With ωB97M-V/C-PCM//B3LYP-D4, we obtain for the reaction in water with HF and SiF3(N(SiH3)2) as reactants and SiF4 and SiH3(NHSiH3) as products (undissociated molecules at 1 mol/L in pure water, no explicit solvent) (remark: checked against only a few measurements) a Gibbs free energy of reaction at 25 °C of -51.4 kJ mol⁻¹.

With DLPNO-CCSD(T)/CBS//B3LYP-D4 plus ωB97M-V/SMD solvation, we obtain for the reaction in water with HCl and SiF3(N(SiH3)2) as reactants and SiF3Cl and SiH3(NHSiH3) as products (undissociated molecules at 1 mol/L in pure water, no explicit solvent) (remark: checked against only a few measurements) a Gibbs free energy of reaction at 25 °C of -6.7 kJ mol⁻¹.

Calculations on the aqueous reaction Si(NH2)3(OSiH3) + H3PO4 → Si(NH2)3(OP(O)(OH)2) + SiH3(OH) (undissociated molecules at 1 mol/L in pure water, no explicit solvent) with LC-ωPBE-D3(BJ)/SMD//B3LYP-D4 (remark: checked against only a few measurements) yield a Gibbs free energy of reaction at 25 °C of -33.9 kJ mol⁻¹.

With LC-ωPBE-D3(BJ)/SMD//B3LYP-D4, we obtain for NH3 + Si(OH)2(GeH3)2 → Si(OH)2(NH2)(GeH3) + GeH4 (in water) (undissociated molecules at 1 mol/L in pure water, no explicit solvent) (remark: checked against only a few measurements) a Gibbs free energy of reaction at 25 °C of -57.8 kJ mol⁻¹.

Calculations on HF + Si(OSiH3)4 → SiF(OSiH3)3 + SiH3(OH) (in water) (undissociated molecules at 1 mol/L in pure water, no explicit solvent) with r2SCAN-D4/SMD//B3LYP-D4 (remark: checked against only a few measurements; the continuum hydrates HF too weakly) yield a Gibbs free energy of reaction at 25 °C of -27.3 kJ mol⁻¹.

With ωB97M-V/C-PCM//B3LYP-D4, we obtain for CH3C(O)OOH + SiH(GeH3)3 → CH3COOH + SiH(GeH3)2(OGeH3) (in water) (undissociated molecules at 1 mol/L in pure water, no explicit solvent) (remark: checked against only a few measurements) a Gibbs free energy of reaction at 25 °C of -406.9 kJ mol⁻¹.

Calculations on HCl + GeF(OH)3 → HF + GeCl(OH)3 (in water) (undissociated molecules at 1 mol/L in pure water, no explicit solvent) with PBE0-D3(BJ)/SMD//B3LYP-D4 (remark: checked against only a few measurements; the continuum hydrates HF too weakly) yield a Gibbs free energy of reaction at 25 °C of -10.8 kJ mol⁻¹.

With ωB97M-V/SMD//B3LYP-D4, we obtain for HF + GeH3(GeH3) → GeH2F(GeH3) + H2 (in water) (undissociated molecules at 1 mol/L in pure water, no explicit solvent) (remark: checked against only a few measurements; the continuum hydrates HF too weakly) a Gibbs free energy of reaction at 25 °C of -30.1 kJ mol⁻¹ and a reaction electronic energy of -24.3 kJ mol⁻¹.